Simulation summary

Within r2SCAN+D3(BJ), Ga2GeO5 [Cmcm] (remark: doubtful: it includes the strain energy of another functional's geometry) is found to have a formation energy of -2.0 eV per atom. As2N2Nb3Ta [Cm] was studied in LDA (remark: doubtful: it includes the strain energy of another functional's geometry), where its formation energy equals -1.0 eV per atom.